Computed values

rev-vdW-DF2 run on SbNS2F6 (space group #12) finished: density = 3.08 g/cm³, energy above competing phases = 63 meV/atom
DFT-r2SCAN run on NaCl-type ScS, spin-orbit: if heavy finished: logarithmic mean energy of the phonons that couple in r2SCAN, with any correction for spin-orbit coupling = 16.0 meV, London penetration depth without defects in r2SCAN, with any correction for spin-orbit coupling = 40 nm, coherence length without defects in r2SCAN, with any correction for spin-orbit coupling = 62 nm, spread of the superconducting gap over the Fermi surface in r2SCAN, with any correction for spin-orbit coupling = 54 %, product of λ and the phonons' mean square energy in r2SCAN, with any correction for spin-orbit coupling = 327 meV²